Calculations on TaZnAl2 (P4/mmm, no. 123) with DFT-LDA yield a density of electronic states g(E) within roughly 0.4 eV on either side of the Fermi level of 0.446 states/eV per atom. Calculations on Rb_Cs in Cs2WClBr5 (I4mm, no. 107) (1 of 8 replaced) with SCAN+rVV10 yield a density of electronic states g(E) within roughly 0.4 eV on either side of the Fermi level of 0.846 states/eV per atom. Calculations on Ru3Ni2Cu (C2) with r2SCAN meta-GGA yield a density of electronic states g(E) within roughly 0.4 eV on either side of the Fermi level of 1.217 states/eV per atom. Calculations on Nb2MoAl3N6 (P3m1, no. 156) with DFT (PBEsol) yield a density of electronic states g(E) within roughly 0.4 eV on either side of the Fermi level of 0.504 states/eV per atom.